Q: What does r2SCAN on HSE06 geometries give for Ga-site Re in InGaZnO₄ (space group P2/m) (Ga and Zn ordered in rows, charge +1, spin 3/2, about C1 symmetry, nucleus: In with 6 O at 2.13 to 2.25 Å, 3.7 Å from the atom with the most spin) (remark: the isotropic part lacks core polarization)?
A: The A_iso(¹¹⁵In) is 40.2 MHz and the ¹¹⁵In dipolar hyperfine coupling T (A∥ = A_iso + 2T) is 1.52 MHz.

Q: What does r2SCAN on HSE06 geometries give for a pair made of O-site C and In-site Ti in cubic In₂O₃ (charge +2, spin 1/2, on the In site with 6 O at a mean 2.19 Å, about C1 symmetry, nucleus: In with 5 O at 2.09 to 2.18 Å, 3.5 Å from the atom with the most spin) (remark: the isotropic part lacks core polarization)?
A: The A_iso(¹¹⁵In) is 21.2 MHz and the ¹¹⁵In dipolar hyperfine coupling T (A∥ = A_iso + 2T) is 2.95 MHz.

Q: What does DD-PBE0 on HSE06 geometries give for a H interstitial in InP (charge 0, spin 1/2, about C3v symmetry, nucleus: In with 4 P at 2.55 to 2.56 Å, 4.23 Å from the atom with the most spin, mean of 3 alike) (remark: this charge is never the stable one; the isotropic part lacks core polarization)?
A: The A_iso(¹¹⁵In) is 162 MHz and the ¹¹⁵In dipolar hyperfine coupling T (A∥ = A_iso + 2T) is 6.50 MHz.